{"formula": "MoW2Se4Te2", "sg": "Cm, monoclinic", "xc": "HSE06+D3", "density [g/cm³]": 8.746, "mean distance to the nearest neighbour [Å]": 2.554, "lattice constant a [Å]": 17.35, "lattice constant b [Å]": 3.341, "lattice constant c [Å]": 7.040, "β of the conventional cell [°]": 105.7}
{"formula": "WMo3Zr2O16", "sg": "P1, triclinic", "xc": "DFT (r2SCAN)", "energy of formation [eV/atom]": -2.61}
{"formula": "PtMo2Ti", "sg": "P42/mmc, tetragonal", "case": "neutral Ti vacancy, 32-atom host supercell, chemical potentials taken from the elemental phases", "xc": "DFT (PBEsol)", "defect formation energy [eV]": 2.52}
{"formula": "Co3C2Se2O10", "sg": "C2/m, monoclinic", "case": "Fe replacing Co (site 1 of 2), on 1 of 6 sublattice sites", "xc": "hybrid DFT (HSE06)", "calculated gap between filled and empty levels [eV]": 2.714, "net spin moment of the cell [μB]": 19, "largest spin moment on one atom [μB]": 3.596}
{"formula": "Na5Cl4Br", "sg": "C2/m", "case": "(010) surface, 8.0 Å film", "xc": "r²SCAN+D3(BJ)", "ionization energy [eV]": 6.48}
{"formula": "Zn7S4Se3", "sg": "R3, rhombohedral", "case": "As replacing Se, on 1 of 6 sublattice sites", "xc": "PET-OMat-S+D3(BJ) (machine-learned potential)", "substitution energy [eV]": 1.96}
{"formula": "FeCoHfSi2", "sg": "I-4m2", "case": "Mn substituting for Co, 1 in 5", "xc": "optPBE-vdW", "remark": "doubtful: it includes the strain energy of another functional's geometry", "substitution energy [eV]": 0.67}
{"formula": "(110) Ni5Ir4 surface", "sg": "I4/mmm, tetragonal", "case": "film thickness 22.0 Å", "xc": "DFT (PBEsol)", "density of states within about 0.2 eV of the Fermi level [states/eV per atom]": 1.589}
{"formula": "AuAgBiSe3", "sg": "P21/m", "case": "neutral Au-on-Bi antisite, 24-atom cell", "xc": "r²SCAN+rVV10", "density of states within about 0.4 eV of the Fermi level [states/eV per atom]": 0.428}
{"formula": "ZrSn2F8", "sg": "C2/m, monoclinic", "xc": "SCAN+rVV10", "remark": "doubtful: it includes the strain energy of another functional's geometry", "energy of formation [eV/atom]": -3.12}
{"formula": "Sn2NiCu3Ag2", "sg": "Pmm2, orthorhombic", "case": "neutral antisite Ni on the Cu sublattice (next to 4 Ag, 4 Cu and 4 Sn), supercell of 32 atoms", "xc": "vdW-DF2", "density of states within about 0.4 eV of the Fermi level [states/eV per atom]": 0.371}
{"formula": "Ti8CN4", "sg": "P-4m2, tetragonal", "case": "Mn replacing Ti (site 1 of 4), on 1 of 16 sublattice sites", "xc": "hybrid DFT (HSE06)", "remark": "doubtful: the cell isn't fully relaxed", "density of states within about 0.4 eV of the Fermi level [states/eV per atom]": 0.314, "spin polarisation near the Fermi level [%]": -1.93, "net spin moment of the cell [μB]": 3.07, "largest spin moment on one atom [μB]": 3.854}
{"formula": "MoNbN2", "sg": "P-6m2, hexagonal", "case": "neutral Nb vacancy, supercell of 36 atoms", "xc": "optB88-vdW", "density of states within about 0.4 eV of the Fermi level [states/eV per atom]": 0.369}
{"formula": "Co4RbKSe4", "sg": "Cmmm, orthorhombic", "xc": "DFT (PBEsol)", "energy of mixing from RbCo2Se2 and KCo2Se2 in the I4/mmm structure [meV/atom]": 2.152, "Poisson's ratio (Hill average)": 0.247, "longitudinal speed of sound in a polycrystal [km/s]": 3.880, "transverse speed of sound in a polycrystal [km/s]": 2.248, "elastic Debye temperature [K]": 276.7}
{"formula": "Ga3Cu11", "sg": "Pm, monoclinic", "case": "Cd replacing Ga (site 1 of 2), on 1 of 6 sublattice sites", "xc": "DFT (PBEsol)", "substitution energy [eV]": 0.78}
{"formula": "AlCu4Ag2", "sg": "R3m, rhombohedral", "case": "Ni replacing Cu (site 3 of 4), 25% Ni doping", "xc": "DFT (PBEsol)", "lattice constant a [Å]": 2.708, "lattice constant c [Å]": 44.22, "mean distance from the doped site to its 12 nearest neighbours [Å]": 2.637, "change in volume per atom [%]": -1.475}
{"formula": "In6GaAlP8", "sg": "R3m", "xc": "OFR2", "calculated widest gap near the Fermi level [eV]": 0.734, "calculated gap between filled and empty levels [eV]": 0.734}
{"formula": "cubic TaKO3", "xc": "revTPSS", "median energy of the optical transitions [eV]": 5.983}
{"formula": "ZrNb4TaGe4", "sg": "P4/m", "xc": "DFT (r2SCAN)", "remark": "doubtful: the average over energy may be far from the value at the Fermi level itself, and can even change the other way", "density of states within about 0.4 eV of the Fermi level [states/eV per atom]": 0.485}
{"formula": "(10-10) Au2NiMg4 surface", "sg": "R-3m, rhombohedral", "case": "film thickness 6.4 Å", "xc": "DFT (r2SCAN)", "mean distance to the nearest neighbour [Å]": 2.635, "distance between the film's outermost nuclei [Å]": 5.323, "shortest distance between two atoms [Å]": 2.480}
{"formula": "CuPd2Pt6", "sg": "P-6m2, hexagonal", "case": "Ga replacing Pt (next to 3 Cu and 9 Pt), 4.17% Ga doping", "xc": "r²SCAN+SOC", "remark": "doubtful", "density of states within about 0.4 eV of the Fermi level [states/eV per atom]": 1.107}
{"formula": "Cu3Ir", "sg": "P63/mmc, hexagonal", "case": "neutral C at an interstitial site, copper-rich, 24 atoms/cell", "xc": "hybrid DFT (HSE06)", "remark": "doubtful: it includes the strain energy of another functional's geometry", "defect formation energy [eV]": 0.43}
{"formula": "Fe2W5MoS8", "sg": "P1, triclinic", "xc": "DFT (r2SCAN)", "energy of formation [eV/atom]": -0.54}
{"formula": "Pd5ZrCa4", "case": "film, in (110) orientation,, slab thickness ca. 10 Å, Miller indices {110} in the underlying cubic lattice, Cd substitution at the outermost Ca positions", "xc": "DFT (PBEsol)", "calculated band gap [eV]": 0.00}